First-principles data

Within GGA-PBEsol, LuGaPAs (Pmm2) (under biaxial strain of +0.8% in the (010) plane) is found to have a maximum first-shell Lu–neighbour separation r<sub>max</sub> of 2.704 Å and a (010) out-of-plane strain of -0.688 %.
Within GGA-PBEsol, lutetium chromite (LuCrO<sub>3</sub>) (Pnma) (under biaxial strain of +1% in the (001) plane) (remark: not the ground state) is found to have a maximum first-shell Lu–neighbour separation r<sub>max</sub> of 2.646 Å and a (001) out-of-plane strain of -0.951 %.
lanthanum lutetium oxide (LaLuO<sub>3</sub>) (C2/m) (uniaxially strained by +1.5% along [010]) was studied in GGA-PBE, where its maximum first-shell Lu–neighbour separation r<sub>max</sub> equals 2.235 Å and its average transverse strain equals -0.483 %.
Within GGA-PBEsol, LuYNi<sub>2</sub>In (Amm2) (under biaxial strain of +2% in the (100) plane) is found to have a maximum first-shell Lu–neighbour separation r<sub>max</sub> of 2.843 Å and a (100) out-of-plane strain of -1.984 %.
LuScTa<sub>2</sub>O<sub>8</sub> (P2) (uniaxially strained by +2.25% along [001]) was studied in GGA-PBE, where its maximum first-shell Lu–neighbour separation r<sub>max</sub> equals 2.288 Å and its average transverse strain equals -0.680 %.
Within GGA-PBEsol, M'-lutetium orthotantalate (uniaxially strained by +1% along [010]) is found to have a maximum first-shell Lu–neighbour separation r<sub>max</sub> of 2.541 Å and an average transverse strain of -0.189 %.
Within r²SCAN, LuTa<sub>3</sub>O<sub>9</sub> (P2<sub>1</sub>/m) (under biaxial strain of -1.5% in the (100) plane) is found to have a maximum first-shell Lu–neighbour separation r<sub>max</sub> of 2.488 Å and a (100) out-of-plane strain of 1.048 %.